Q: What does rev-vdW-DF2 give for SiH2I on Si-terminated tetragonal WSi2(112) with 18.5 preadsorbed W atoms per nm² (1.24 nm² cell) (remark: an adsorbed state may be short-lived; the layer is metastable)?
A: The d_min(Si–W), adsorbate Si to surface W is 2.46 Å, the d_min(H–W), adsorbate H to surface W is 1.90 Å, the d_min(I–W), adsorbate I to surface W is 2.87 Å, the largest Si-H bond length inside the adsorbate is 1.71 Å and the Si–I bond length in the adsorbate is 2.60 Å.

Q: What does PBEsol ΔSCF on r2SCAN+rVV10 geometries give for a surface Hf atom (bonded to 4 F and 4 O; 2.2 Å below the adsorbate-free surface's top heavy atom; one of 2 alike) beside intact adsorbed CoCp(CO)2 on fluorinated monoclinic HfO2(-111) surface (18.3 F/nm²) (coverage 0.76 per nm²) (remark: its lab check passed, but had no case like this; the surface is metastable, as it has a lower form; a bond of the surface opens; less sure, as electrons probably drifted into a level that the hole pulls down; less sure for a transition metal in a compound)?
A: The E_B(Hf 4f7/2) − E_B(substrate Hf 4f7/2) is 0.95 eV.

Q: What does r2SCAN+rVV10 give for monoclinic (P21/c) Hf0.5Zr0.5O2 with Y on 12.5% of the cation sites and F on 6.25% of the anion sites (stress-free, one quasi-random Hf14Zr14Y4O60F4 cell)?
A: The ECN(Y) is 6.8, the average length of bonds to Y is 2.251 Å, the ECN(Hf) is 6.7, the average length of bonds to Hf is 2.130 Å, the ECN(Zr) is 6.7 and the average length of bonds to Zr is 2.140 Å.

Task: estimate the r2SCAN+rVV10 result for the reaction N-TiCl3* + NH → N-TiCl2(NH)* + Cl (ligand's substitution by a radical; following N-H* + TiCl4 → N-TiCl3* + HCl; the grafted Ti is bonded to one N and two NH of the surface) on TiN(111) where the next N layer is entirely NH (0.93 nm² cell).
Answer: ZPE contribution to the overall reaction energy, with reactants and products both at infinite separation 0.12 eV